Computed values

1. Rh2AsSb [P21/c]: HSE06 D(E) averaged from about 0.4 eV below to about 0.4 eV above EF 0.346 states/eV per atom
2. Ga6Mg2Ba(100) slab [Immm], thickness t = 6.5 Å: HSE06 WF 3.7 eV
3. MoTa7(100) slab [I4/mmm], thickness t = 11.5 Å: r2SCAN γ_surf 2.6 J/m^2
4. Y5CuTe4 [I4/m], Ag substituting for Cu, 1 in 4: r2SCAN+SOC D(E) averaged from about 0.4 eV below to about 0.4 eV above EF 0.515 states/eV per atom
5. Zn2MgO3 [Pm], neutral missing Mg atom (v_Mg) (site 2 of 2), 24-atom cell, μi = μi(pure element): SCAN+rVV10 (remark: doubtful: it includes the strain energy of another functional's geometry) defect formation energy 8.7 eV
6. CuZrGe [P4/nmm]: PBEsol elastic stiffness constant C33 248.0 GPa, elastic stiffness constant C44 80.18 GPa, Poisson's ratio νH in the Hill approximation 0.262, longitudinal wave speed cL in a polycrystal 5.743 km/s, polycrystalline transverse sound velocity 3.260 km/s, Debye temperature ΘD from the average sound velocity 429.0 K
7. TbB6 [Pm-3m]: PBEsol+SOC net magnetic moment μ 0.8 μB per atom
8. ordered Sn0.1Si0.4Ge0.5 [R3m], Al atom occupying a Si lattice site (Al_Si) (site 1 of 4), on 1 of 16 sublattice sites: r2SCAN unit-cell parameter a 3.993 Å, lattice parameter c 49.45 Å, ⟨d⟩ from the doped site to its 4 NNs 2.447 Å, relative change in volume per atom 0.305 %
9. Mg2Zn2Se3Te [Cm]: PBEsol harmonic mean of the directional hole effective masses 0.324 m_0, G_VRH 18.89 GPa, modulus of elasticity (Hill average) 50.49 GPa, Poisson's ratio νH in the Hill approximation 0.336, longitudinal wave speed cL in a polycrystal 4.173 km/s
10. Sc2PTe2 [R-3m]: PET-MAD-S 1.6 (machine-learned potential) (remark: doubtful: it includes the strain energy of another functional's geometry) heat of formation -1.3 eV per atom
11. RuYSb2 [P4/nmm]: r2SCAN unit-cell parameter a 4.383 Å, lattice parameter c 9.603 Å, theoretical density 7.805 g cm⁻³, average nearest-neighbor distance ⟨dNN⟩ 2.883 Å, shortest interatomic distance 2.614 Å
12. Sn4Ni3IrSr2 [P-4m2], Co atom occupying a Ni lattice site (Co_Ni) (4-fold site), on 1 of 12 sublattice sites: r2SCAN D(E) averaged from about 0.4 eV below to about 0.4 eV above EF 0.572 states/eV per atom
13. Pb3S2Te [C2/c]: BLYP theoretical smallest valence-to-conduction band gap at the same k-point 0.653 eV
14. Ca2Ga2O5 [Ima2], Hf substituting for Ga (4-fold site), 1 in 8: PBEsol theoretical largest energy gap near the Fermi level 2.115 eV, theoretical HOMO-LUMO gap 0.000 eV
15. Na2SO3 [P-3], N substituting for O, 1 in 18: r2SCAN+rVV10 net μ_spin per cell 1 Bohr magnetons, maximum site-projected spin moment 0.250 Bohr magnetons
16. In7PAs4Sb2 [R3m], neutral In vacancy (site 3 of 7), 42-atom cell, from the pure elements: BEEF-vdW (remark: doubtful: it includes the strain energy of another functional's geometry) defect formation energy 0.7 eV
17. NiMgP(100) slab [P4/nmm], thickness t = 5.6 Å: r2SCAN+rVV10 γ_surf 1.4 J/m^2
18. WTa2CN2 [P3m1], neutral missing N atom (v_N) (next to 3 Ta and 3 W), 24-atom simulation cell: HSE06 D(E) averaged from about 0.4 eV below to about 0.4 eV above EF 0.207 states/eV per atom
19. InCuAg2Se4(100) slab [I-42m], thickness t = 10.7 Å: r2SCAN+SOC WF 5.6 eV
20. Zn3NiRh2(10-10) slab [P-3m1], thickness t = 7.2 Å: HSE12s D(E) averaged from about 0.2 eV below to about 0.2 eV above EF 0.539 states/eV per atom
21. CoNbP(010) slab [Pnma], thickness t = 5.4 Å: r2SCAN WF 4.4 eV
22. Ge4Si3 [Cm], In substituting for Ge (site 6 of 8), 1 in 24: r2SCAN unit-cell parameter a 17.23 Å, b lattice parameter 3.944 Å, lattice parameter c 9.674 Å, ⟨d⟩ from the doped site to its 4 NNs 2.556 Å, relative change in volume per atom 1.081 %
23. Zr2Si [I4/mcm], Sb atom occupying a Si lattice site (Sb_Si), on 1 of 8 sublattice sites: HSE06 D(E) averaged from about 0.4 eV below to about 0.4 eV above EF 0.359 states/eV per atom
24. Gd2CoAl4Ge2 [I4/mmm], (001) surface, 9.7 Å film: vdW-DF2 net magnetic moment μ 1.5 μB per atom